DFT results

[r2SCAN+rVV10] polar o-Hf0.5Zr0.5O2 (Pca2_1) with a cation sublattice that is 12.5% Nb and 3.12% vacant, the vacancies compensating the Nb, zero stress, one Zr14Hf13Nb4O64 SQS supercell, coherent switching path through the t-phase (remark: the tetragonal structure is no minimum here, so the path may pass by others): anion switching displacement relative to the cations (mean) = 0.583 angstrom, path-averaged Z* per anion = -1.96 e
[r2SCAN+rVV10] Lu,Nb-codoped polar orthorhombic ZrO2 (Pca2₁) with 12.5% Lu and 12.5% Nb on the cation sites, zero external stress, single Zr24Lu4Nb4O64 SQS cell, concerted ferroelectric switching by O migration across the cation layers via Pbcm: anion switching displacement relative to the cations (mean) = 0.697 angstrom, path-averaged Z* per anion = -2.01 e
[r2SCAN+rVV10] polar orthorhombic (Pca21) ZrO2 with Cd on 6.25% of the cation sites and compensating vacancies on 3.12% of the O sites, stress-free, one quasi-random Zr30Cd2O62 cell, uniform polarization reversal with the polar and spacer layers swapping roles: anion switching displacement relative to the cations (mean) = 0.532 angstrom, path-averaged Z* per anion = -1.98 e
[r2SCAN+rVV10] polar orthorhombic (Pca21) ZrO2 with Sc on 6.25% of the cation sites and compensating vacancies on 1.56% of the O sites, (111) epitaxial film, biaxial strain of -2%, alloy modelled by one Zr30Sc2O63 SQS, spatially uniform switching where the spacer layers turn polar and the polar layers turn into spacers: anion switching displacement relative to the cations (mean) = 0.580 angstrom, path-averaged Z* per anion = -1.98 e